Calculated properties

| crystal | system | functional | remark | log10 of the uptake rate on TiN(100) over that on SiO2 (150 °C) | log10 of the uptake rate on TiN(100) over that on SiO2 (250 °C) |
|---|---|---|---|---|---|
| TiN(100) (bare) versus OH-terminated a-SiO2 at 4.1 per nm² | initial uptake of (1-ethyl-1,4-cyclohexadiene)(ethylbenzene)ruthenium after the inhibitor bis(dimethylamino)dimethylsilane (100 Pa; a full layer wherever it stays), precursor at 10 Pa | transition-state theory on rev-vdW-DF2//r2SCAN+rVV10 (no better than guessing on published processes) | this method missed its lab check on sticking probabilities; first steps on ideal surfaces, not a film's selectivity; one patch of a glass that a learned potential made; the reference surface relaxed to a lower form; the slab has a lower form; this approach missed its lab check on selectivity; uptake on SiO2 is rough; uptake on TiN(100) is rough | 24.0 | 19.6 |